Q: What does DFT-PBEsol give for ScSnH5 [Immm]?
A: The formation energy is 0.1 eV per atom.

Task: estimate the GW (G0W0@PBE) result for AuS₂TaO₇ [Cmcm, #63] (in the AgS₂TaO₇ lattice).
Answer: calculated band gap 3.2 eV

Task: estimate the DFT-PBEsol result for Nb6Au7 [R-3m].
Answer: density of states within about 0.4 eV of the Fermi level 1.017 states/eV per atom

Task: estimate the DFT (LDA) result for Ir7Al3 [C2/m].
Answer: density of states within about 0.2 eV of the Fermi level 0.555 states/eV per atom

Task: estimate the DFT-PBEsol result for Fe₃Ir₃Co₈ [Cmmm, #65] (uniaxial ε_[010] = +3%, ε_⊥ = 0).
Answer: net magnetic moment 1.5 μB per atom

Q: What does DFT-r2SCAN give for LuRu₂GeSi [I4mm, #107]?
A: The volume is 17 Å³ per atom.

Task: estimate the DFT (LDA) result for C₂₈H₂₄N₂O₄S₄ [P1̄, #2] (external pressure of 2 GPa).
Answer: calculated band gap 0.8 eV

Q: What does SevenNet-0 (machine-learned potential) give for LaLu2O4 [Cmcm]?
A: The formation energy is -3.4 eV per atom.

Q: What does DFT-r2SCAN give for double perovskite Sr₂AlTaO₆ [Fm3̄m, #225] ((110) in-plane biaxial strain of +1.5%)?
A: The mean electron effective mass is 0.86 electron masses.

Task: estimate the DFT-PBEsol result for HfZr3Sb2As2 [P3m1].
Answer: shear modulus (Hill average) 63.86 GPa, Young's modulus (Hill average) 162.4 GPa, elastic constant C11 168.1 GPa, elastic constant C12 81.75 GPa, elastic constant C13 96.09 GPa and elastic constant C33 186.6 GPa

Q: What does DFT-r2SCAN give for MnAlSn [P4/nmm] (spins up-up-down-down)?
A: The density of states within about 0.4 eV of the Fermi level is 0.472 states/eV per atom and the largest spin moment on one atom is 3.343 μB.

Task: estimate the MACE-MPA-0 (machine-learned potential) result for YbFeIn₂ [Cmcm, #63].
Answer: lowest optical phonon at the zone centre (negative if imaginary) 60.92 cm⁻¹